Computed values

In3AlP2As2 [Amm2, No. 38], +0.5% axial strain in the [001] direction; r²SCAN; volume 25.7 Å³ per atom
In5As4Sb [I-4m2], +2.4% uniaxial strain along [001]; PET-OMAD-S+D3(BJ) (machine-learned potential); volume 28.7 Å³ per atom
Mg2Hg4Se5S [Cm], -0.75% biaxial strain in the (100) plane; PBEsol; volume 27.1 Å³ per atom
BaPdZn2Ga [Imm2, No. 44], external pressure of 2 GPa; r2SCAN+SOC; volume 21.0 Å³ per atom